Computed values

r2SCAN+U predicts that triclinic KMn(SO₄)₂ in P-1 has a mean spins with what they induce (Mn) of 4 μB.
r2SCAN+U predicts that Rb2MnF6 in Fm-3m has a mean spins with what they induce (Mn) of 3 μB.
r2SCAN gives orthorhombic ScTi₂In in Cmcm a mean spins with what they induce (Sc) of 0.49 μB and a mean spins with what they induce (Ti) of 1.64 μB.
r2SCAN predicts that orthorhombic ScVRu in Cmcm has a mean spins with what they induce (V) of 1.09 μB.
r2SCAN+U+rVV10 gives Rb2MnBr3Cl in Ama2 a mean spins with what they induce (Mn) of 5 μB.
r2SCAN predicts that V2Mn in Cmcm has a mean spins with what they induce (Mn) of 1.69 μB.
r2SCAN+U predicts that cubic LiIn₂CrF₆ in Fm-3m has a mean spins with what they induce (Cr) of 3 μB.
r2SCAN+U predicts that PbTiO3-type Bi₂ZnVO₆ has a mean spins with what they induce (V) of 1 μB.
r2SCAN+U gives trigonal PbCdNiF₆ in P-31c a mean spins with what they induce (Ni) of 2 μB.
r2SCAN gives cubic ZrMoMn₄ in F-43m a mean spins with what they induce (Mn) of 2.72 μB.
r2SCAN+U predicts that NiU3O10 in P-1 has a mean spins with what they induce (Ni) of 2 μB.
r2SCAN+U gives monoclinic Y₂MgCoO₆ in P2₁/c a mean spins with what they induce (Co) of 1 μB.
r2SCAN gives Mn3Cr2O8 in C2/m a mean spins with what they induce (Cr) of 2.78 μB.
r2SCAN+rVV10 gives monoclinic KCrP₂Se₂S₅ in C2 a mean spins with what they induce (Cr) of 3 μB.
r2SCAN+U gives trigonal InCrWO₆ in P-31c a mean spins with what they induce (Cr) of 3 μB.
r2SCAN predicts that orthorhombic Ca₂RuO₄ in Pbca has a mean spins with what they induce (Ru) of 2 μB.